| Compound | Symmetry | Case | Method | Remark | Result |
|---|---|---|---|---|---|
| MgNY$_3$ | No. 221 | - | r²SCAN | - | magnetic moment per atom 0.00 μB/atom |
| CSi$_2$ | No. 138 | - | r²SCAN | - | V/N 14.0 Å3/atom |
| CuS$_2$ScSe$_2$Ti | No. 91 | neutral point defect V$_\text{Cu}$ | r²SCAN | - | change in net magnetic moment per vacancy 0.00 μ_B |
| CrN$_3$W$_2$ | No. 63 | (021) surface plane | r²SCAN | perhaps lowered by a distortion | surface energy per unit area 1.99 J/m^2 |
| AlGeTe | No. 166 | - | the study of doping limits (r2SCAN+rVV10, against HSE06's band edges) | - | E$_{CBM}$ − E$_{pin}$ for n-type doping 0.29 eV; p-type Fermi-level pinning energy above the valence-band maximum -0.58 eV |
| Ge$_2$Sn | No. 44 | - | r²SCAN | - | mass density 5.47 g/cm³; energy relative to competing phases 38 meV per atom; E$_{coh}$ 3.64 eV per atom; total DOS at the Fermi energy 0.01 per eV per atom |
| FeN$_4$V$_3$ | No. 8 | neutral point defect Vac$_\text{N}$ | r²SCAN | - | change in net magnetic moment per vacancy 0.77 μ_B |
| ClO$_{15}$Pt$_7$Rh | No. 146 | (2-1-16) surface plane | r²SCAN | - | surface energy per unit area 1.38 J/m^2 |
| Zr27O11 | P321 | - | r²SCAN | - | V/N 17.0 Å3/atom |
| O$_8$TlW$_2$Y | No. 15 | - | HSE | - | calculated direct band gap 4.16 eV; calculated E$_{gap}$ with SO coupling 4.02 eV |
| Al$_3$N$_4$Y | No. 26 | - | r²SCAN | - | shear modulus 86 GPa; Young's modulus (Y) 223 GPa |
| Hf3ZrC4 | Pm-3m | - | r²SCAN | - | magnetic moment per atom 0.00 μB/atom |
| N$_2$Tl$_2$Zr$_3$ | No. 166 | - | r²SCAN | - | V/N 17.4 Å3/atom |
| Hf2CoPt5 | Amm2 | - | r²SCAN | - | magnetic moment per atom 0.20 μB/atom |
| GaH$_2$O$_4$Tl | No. 31 | - | HSE06+D3 | - | calculated direct band gap 2.45 eV; calculated E$_{gap}$ with SO coupling 2.44 eV; mass density 7.61 g/cm³; energy relative to competing phases 58 meV per atom |
| Ag$_3$S$_3$Sb | No. 14 | - | r²SCAN | - | magnetic moment per atom 0.00 μB/atom |
| NbNi$_6$Zr | No. 65 | (201) surface plane, ISPIN = 1 | GGA-PBEsol | - | E$_{vac}$ − E$_F$ 4.39 eV |
| ordered In$_{1.5}$Ga$_{0.5}$S$_3$ | No. 141 | - | r2SCAN+rVV10 | - | shear modulus 27 GPa; Young's modulus (Y) 72 GPa |
| Sn$_3$Te | No. 123 | - | r2SCAN+rVV10 | - | specific surface energy of the easiest face in its most favourable termination 0.36 J/m^2; work function Φ for the most stable facet and termination 4.44 eV |
| Rb6Cu3MnTa2Se4S8 | Fddd | (001) surface | r²SCAN | - | E$_{vac}$ − E$_{VBM}$ 4.36 eV |
| N$_3$TaTi | No. 63 | (021) surface plane | GGA-PBEsol | - | surface energy per unit area 1.48 J/m^2 |
| ZnAlPSe | R3m | - | the study of doping limits (r2SCAN+rVV10, against HSE06's band edges) | - | E$_{CBM}$ − E$_{pin}$ for n-type doping 0.60 eV; p-type Fermi-level pinning energy above the valence-band maximum 0.64 eV; min(n-type doping limit below CBM, p-type doping limit above VBM) 0.60 eV |
| Au$_2$Cr$_3$Ir$_2$ | No. 139 | - | r²SCAN | - | largest local moment 3.09 μ_B; magnetisation μ$_{0M}$ 0.00 T; abs((N_↑ − N_↓)/(N_↑ + N_↓)) at E$_F$ 0.00 %; energy of the lowest non-ferromagnetic order relative to the ferromagnetic state -219 meV per magnetic atom |
| Co$_5$GePt$_4$ | No. 83 | (210) surface plane | r²SCAN | - | surface energy per unit area 1.74 J/m^2 |